{"compound": "monoclinic HfO₂", "space_group": "P2₁/c", "system": "Sn-N pair (Sn_Hf–Nᵢ), -3 charge state, on the oxygen site with 3 hafnium neighbors between 2.04 and 2.14 Å", "method": "r2SCAN", "remark": "such values missed their lab check, which had only other elements", "initial-state Hf 4f binding-energy shift from the perfect crystal (one atom 1.9 Å from the defect's centre) [eV]": -0.67, "initial-state Hf 4f binding-energy shift from the perfect crystal (one atom 2.0 Å from the defect's centre) [eV]": -0.95, "initial-state Hf 4f binding-energy shift from the perfect crystal (one atom 3.2 Å from the defect's centre) [eV]": -0.53, "initial-state Hf 4f binding-energy shift from the perfect crystal (one atom 3.8 Å from the defect's centre) [eV]": -0.55}